Calculated properties

MgIn3 (Pm-3m) was studied in HSE06, where its electronic DOS in a window of about ±0.2 eV centered on the Fermi energy equals 0.331 states/eV per atom. Within PBEsol, CrIr$_5$ (#65) (spins up-up-down) is found to have a magnetization M of 0.00 μB per atom. Within r2SCAN, Mg$_3$SnSe$_2$Te$_2$ (#123) is found to have a formation energy per atom of -0.90 eV per atom. WMn$_2$Ge (#123) (+1.5% biaxial strain in the (001) plane) was studied in WC, where its reflectance (589 nm) equals 61.53 %, its refractive index at 589 nm equals 3.636, its k (589 nm) equals 4.039, its refractive index at 193 nm equals 1.516 and its k (193 nm) equals 2.832. Within AM05, SrPd$_4$O$_8$ (#166) (+3% biaxial strain in the (0001) plane) is found to have a cell volume per atom of 15.3 A^3/atom. Within rev-vdW-DF2, SnGeTe$_3$ (#162) (-3% biaxial strain in the (0001) plane) is found to have a cell volume per atom of 30.7 A^3/atom. ordered Cd$_{0.5}$Zn$_{0.5}$SnO$_2$ (#65) was studied in SevenNet-0 (machine-learned potential) (remark: without LO-TO splitting), where its maximum zone-center phonon frequency (no LO-TO splitting) equals 500 cm^-1. Ba$_3$Sb$_2$P (#189) was studied in PBEsol (remark: doubtful: the gap is so narrow that the bands may be inverted), where its electron band mass equals 0.14 m_0. Within optB86b-vdW, CdHfSi$_2$O$_7$ (#5) is found to have an energy at which optical absorption first reaches 10 per micrometre of 5.055 eV, a reflectance (589 nm) of 9.752 %, a refractive index at 589 nm of 1.908, a k (589 nm) of 0.000, a refractive index at 193 nm of 2.247 and a k (193 nm) of 0.798. Within HSEsol, In$_2$CuTiS$_4$ (#38) (on the lattice of In2CuMnS4) is found to have a highest spin magnetic moment among all atomic sites of 0.862 μ_B. ordered Si$_{0.5}$Ge$_{0.375}$Sn$_{0.125}$ (#25) (+1.5% biaxial strain in the (010) plane) was studied in SevenNet-l3i5 (machine-learned potential), where its softest optical mode frequency at q = 0 (negative if unstable) equals 78.77 cm^-1. Within MS-PBEl, Ba$_2$TaSnO$_6$ (#123) is found to have an electronic DOS in a window of about ±0.2 eV centered on the Fermi energy of 0.090 states/eV per atom. Within EAM (force field), TiNiCu$_2$ (#216) (remark: without LO-TO splitting) is found to have a maximum zone-center phonon frequency (no LO-TO splitting) of 271 cm^-1. FeNiAg2 (P4mm) was studied in PET-OMat-S (machine-learned potential), where its cell volume per atom equals 14.6 A^3/atom. MnCoB$_2$ (#26) was studied in r2SCAN (remark: doubtful: it includes the strain energy of another functional's geometry), where its formation energy per atom equals -0.32 eV per atom. tetragonal bismuth iron oxide (+3% uniaxial strain along [100], other dimensions held) was studied in optB88-vdW, where its highest spin magnetic moment among all atomic sites equals 3.707 μ_B. When unstrained BiFeO3 (R3c) is measured, the ordered moment is 3.8 μB (for Fe, approximate). Within PBEsol, Nb$_5$Ru (#65) (+1.5% shear strain between [001] and [100]) is found to have an electronic DOS in a window of about ±0.2 eV centered on the Fermi energy of 0.747 states/eV per atom, a total energy per atom referenced to zero strain of 0.640 meV atom⁻¹ and a σ$_{shear}$ of 0.802 GPa. Within HSE06, Ba2CdWO6 (Fm-3m) (on the lattice of Ba2MnWO6) is found to have a calculated band-gap energy of 3.91 eV. Within HSE06, LuZn$_2$ (#191) is found to have a cell volume per atom of 19.5 A^3/atom. Within MS2, Ca2TaCo4Si3 (P-4m2) (on the lattice of Ca2TaIr4Si3) is found to have an electronic DOS in a window of about ±0.2 eV centered on the Fermi energy of 0.674 states/eV per atom. Tl4CdHgSi2Se8 (P-42m) was studied in MVS, where its electron band mass equals 0.43 m_0. Within PET-MAD-S 1.6 (machine-learned potential), ordered PbSr$_{0.5}$Ca$_{0.5}$Se$_2$ (#10) is found to have a formation energy per atom of -1.50 eV per atom. ordered Cd$_{0.25}$Zn$_{0.5}$Hg$_{0.25}$S (#82) was studied in Stillinger-Weber (force field), where its cell volume per atom equals 22.3 A^3/atom. Within r2SCAN, Au$_5$Sn (#155) (+3% shear strain between [0001] and [1-100]) is found to have a mean nearest-neighbor separation of 2.911 angstrom, a shortest center-to-vertex distance in the Sn coordination polyhedron of 2.938 angstrom and a first-shell Sn bond distance (max.) of 3.012 angstrom.